DFT results

| Formula | Symmetry | System | Functional | Remark | Result |
|---|---|---|---|---|---|
| Ru single atom + V_S(top) in free-standing 1T-HfS₂ monolayer | - | at the transition state for passing through | r2SCAN+rVV10 | - | Δz from the sheet mid-plane (positive upward) 0.01 Å; net Bader charge of Ru -0.44 e; Ru magnetic moment (Hirshfeld) 0.02 μ_B; net spin magnetization 0 μ_B; closest Ru–S distance 2.42 Å; closest Ru–Hf distance 2.46 Å |
| amorphous phase of In-Ga-Zn-O with 3:2:1 cation stoichiometry | - | Ga atom (bonded to 5 O; 3.50 Å from the defect) at an O vacancy (charge 0; the missing O was bonded to 2 In and 2 Ga; nearest metals In at 1.9 Å, Ga at 2.2 Å, In at 2.3 Å, Ga at 2.4 Å and In at 2.9 Å) | r2SCAN | not checked against measurements; a learned potential made the glass; with the core hole its sign may differ | initial-state ΔBE(Ga 1s) vs. the Ga mean in the defect-free film -0.24 eV; change in the atom's initial-state Ga 1s binding energy on introducing the defect -0.07 eV |
| bare (0001) surface of α-Al₂O₃ | - | ordered monolayer of the thiol C10H5F17S (R-SH → RS* + H*, R = 1H,1H,2H,2H-perfluorodecyl, H* on a surface anion), 2.04 molecules per nm², 2 per cell | rev-vdW-DF2 | a surface atom has sunk, which raises the work function, and another form may be as low | number of gauche defects in the tails 2 per cell; mean molecule–substrate bond count 2 per molecule; bond length ⟨r(F_mol–Al_surf)⟩ 1.95 Å; bond length ⟨r(S_mol–Al_surf)⟩ 2.25 Å |
| gas-phase dissociative ionization e⁻ + SnCl2(PMe3) → SnCl2 + PMe3⁺ + 2 e⁻ | - | - | r2SCAN-D4//ωB97X-D3(BJ) | not checked against measurements | 0 K thermochemical threshold energy 8.68 eV |
| clean (100) surface of TiN | - | C atom (bonded to H and 2 C; one of 5 alike) of intact adsorbed aniline, coverage 0.86 per nm² | r2SCAN+rVV10 | - | interatomic distance between bonded C and H atoms 1.09 Å; d(C–C) 1.39 Å; vertical position with respect to the top non-H surface atom prior to adsorption 2.9 Å |
| HfO₂:(Gd,Ta) in the polar Pca2₁ phase, on 6.25% and 6.25% of cation sites respectively | - | stress-free, one quasi-random Hf28Gd2Ta2O64 cell | LDA | not checked against measurements | unit-cell parameter a 5.193 Å; lattice constant b 4.996 Å; lattice constant c 5.014 Å |
| single Bi atom on S-deficient freestanding monolayer 1H-NbS₂, one S atom removed from the top surface | - | - | r2SCAN+rVV10 on rev-vdW-DF2 geometries | not checked against measurements; from below, a trap on the path costs more to leave; noisy, as this method makes the sheet falsely magnetic | ΔE‡ for downward passage through the sheet, relative to the landing site on the upper face 4.99 eV; through-layer migration barrier for an atom landing on the lower face, relative to its landing site 4.20 eV |
| AlMe2Cl adsorbed on hydroxylated bixbyite In2O3(111), with 3.4 bridging OH per nm² | - | coverage 0.56 per nm², reacted: split into AlCH3Cl (on O) and CH3 (on O), 1 Al-C bond opened | RPBE-D3//r2SCAN+rVV10 | not checked against measurements; electrons probably enter the slab's conduction band, so it's sensitive to the cell and method; counts from the monomer, though the vapour can be largely dimers; other products may be lower | reactive adsorption energy from the gas (negative if exothermic) -2.70 eV |
| copper atom replacing tungsten in a free-standing 2H-WS₂ monolayer | - | - | r2SCAN+rVV10 | such values missed their lab check | ε(+/0) − E_v 0.22 eV; E_c − ε(+/0) 1.75 eV; position of the +1/0 defect transition level relative to E_vac -5.73 eV; ε(0/-) − E_v 1.21 eV; E_c − ε(0/-) 0.76 eV; position of the 0/-1 defect transition level relative to E_vac -4.74 eV |
| amorphous phase of In-Ga-Zn-O with 5:1:3 cation stoichiometry | - | O atom (bonded to 1 In, 1 Ga and 1 Zn; 2.44 Å from the defect) at interstitial H (charge +1; as a hydroxyl; nearest metals Zn at 2.3 Å, In at 2.6 Å, In at 2.7 Å, In at 2.7 Å and Zn at 3.0 Å) | r2SCAN | such values missed their lab check; a learned potential made the glass | ¹⁷O quadrupolar coupling constant C_Q 4.71 MHz; EFG asymmetry parameter η 0.60 |
| alpha-quartz SiO2 | P3221 | interstitial Mg | DD-RSH-CAM | - | minimum Mg–O interatomic distance in charge state +2 1.97 Å; minimum Mg–O interatomic distance in charge state 0 1.80 Å |
| silicon-rich hydrogenated amorphous silicon nitride (SiN:H) with 13% H (modelled as Si52N56H16) | - | reaction Si-H + H2O → Si-OH + H2 of one molecule with one Si-H bond, at one 1.48 Å bond picked as typical, with the attacked Si bonded to 1 H, 2 N and 1 Si, and the leaving H to 1 Si | transition-state theory on r2SCAN+rVV10 | not checked against measurements; the glass is a bond-switching model; may be several orders of magnitude too high; no tunnelling or back reaction | log10 rate coefficient (s⁻¹, molecule already at the bond, 25 °C) -10.6; base-10 logarithm of the per-bond reaction rate in s⁻¹ under equilibrium with the gas phase (p = 1 bar, T = 25 °C) -16.4 |